Simulation summary

Ti<sub>2</sub>Fe<sub>7</sub>Al<sub>2</sub>Si [No. 71], double counting: fixed, bands: r2scan, kelvin: 600
functional: r2SCAN+DMFT at 600 K with a fixed double counting
remark: with mostly assumed scattering
paramagnetic-state power factor at 600 K from dynamical mean-field theory: 1.0 μW/(cm K²)
paramagnetic DMFT electronic thermal conductivity at 600 K: 2.7 W/(m·K)

Sr<sub>2</sub>Bi<sub>2</sub>CuTi<sub>3</sub>O<sub>12</sub> [No. 5]
functional: r2SCAN
volume: 12.4 A^3/atom

Sc<sub>4</sub>SbSeBr<sub>4</sub> [No. 156]
functional: r2SCAN, from the optical spectrum
conduction-electron plasma energy: 2.24 eV

BaMg<sub>3</sub>GeN<sub>4</sub> [No. 8], gap: HSE06, wavelength: 193, period: 100, width: 30, height: 150
functional: an index that was given by hand
remark: with an index that was given by hand
wire-grid PER at 193 nm: 62.2 dB
TM transmittance of the wire-grid polarizer at 193 nm: 28 %
film n at 193 nm: 2.20
film extinction coefficient at 193 nm: 1.17

Si<sub>3</sub>O<sub>2</sub>F<sub>6</sub> [No. 15]
functional: HSE06
calculated minimum direct band gap: 2.59 eV
density: 2.02 g/cm3
energy above the lowest-energy combination of other phases: 77 meV per atom

Nb<sub>2</sub>CuZn<sub>3</sub>Ga<sub>2</sub> [No. 69]
functional: r2SCAN
density: 8.24 g/cm3
energy above the lowest-energy combination of other phases: 19 meV per atom
E<sub>coh</sub>: 3.64 eV per atom
DOS(E<sub>F</sub>): 0.25 per eV per atom

Sn4As3Se [I4/mmm]
functional: r2SCAN
modulus of elasticity in shear: 34 GPa
modulus of elasticity in tension: 88 GPa

calciotantite (CaTa<sub>4</sub>O<sub>11</sub>)
functional: Boltzmann equation in the hybrid HSE06
coherence fraction κ<sub>C</sub>/κ<sub>L</sub> at 300 K (HSE06, BTE): 29.17 %
ratio of the largest to the smallest principal lattice thermal conductivity at 300 K calculated with the HSE06 hybrid functional: 1.7
smallest eigenvalue of the HSE06 κ<sub>l</sub> tensor at 300 K: 1.84 W/(m·K)
mean phonon Γ/ω (HSE06, 300 K): 4.0 %
average lattice thermal conductivity at 300 K from the Boltzmann transport equation (HSE06): 2.30 W/(m·K)